formula	case	method	remark	mean internuclear distance r of the bonds taking part in the stretch [Å]
clean, 2×1-reconstructed (001) face of silicon	band of the Ge-H stretch of GeH bonded to Ge and two Si (one mode per cell) at the reacting site after the step PH3(g) → PH2* + H* (at the two atoms of one dimer (bare Ge and bare Ge)), 2.4 nm² surface cell	rev-vdW-DF2	the product may have lower forms	1.552
(101)-oriented alpha-cristobalite SiO2 with 4.9 Q3 Si-OH surface sites per nm²	band of the Si-O stretch of OH bonded to Si (mixed with the motion of the slab's own bonds; the higher in wavenumber of 2 such; one mode per cell) at the reacting site after the step O-H* + HfCp(NMe2)3 → O-Hf(C5H5)(NMe2)2* + HNMe2, 1.6 nm² surface cell	rev-vdW-DF2	the product may have lower forms	1.623